ordered YSc0.5Al0.5N2 (I4/mmm) was studied in mBJ (remark: doubtful), where its electron band mass equals 0.41 m_e.
Cs2Li2SiO4 (P-1) (-1.2% isotropic strain within the (100) plane) was studied in GGA-PBE, where its volume equals 16 A^3/atom.